orthorhombic Ta2Nb2AsN3 (#25), (001) plane strained biaxially by -0.8%
functional: DFT-HSE06
V/N: 12 Å^3/atom

orthorhombic Li2H4O2BrI (#25)
functional: DFT (LDA)
static relative permittivity: 11

tetragonal MgIr2In (#123)
functional: PET-OMat-S (machine-learned potential)
bulk modulus: 167 GPa

trigonal ordered In0.25Ga0.75Te0.75S0.25 (#156), (0001) plane strained biaxially by -1%
functional: HSE06+D3
computed bandgap energy: 1.4 eV

rhombohedral Au3Al (#166)
functional: DFT-HSE06
E_form: -0.2 eV/atom

rhombohedral Ta2W3Mn (#166)
functional: MACE-MPA-0 (machine-learned potential)
lowest q = 0 optical phonon frequency ν_opt (minus sign if imaginary): 95.03 cm^-1

cubic TiMo2V (#216)
functional: DFT-PBEsol
E_form: -0.1 eV/atom

monoclinic ordered PbGe0.5Si0.5S4 (#12)
functional: MACE-MPA-0 (machine-learned potential)
lowest q = 0 optical phonon frequency ν_opt (minus sign if imaginary): -125.2 cm^-1